Calculated properties

- Cu₂KRbC₄ in P-4m2, superlattice with 1/1 periodicity: PET-OMat-S (machine-learned potential) bulk modulus B0 34 GPa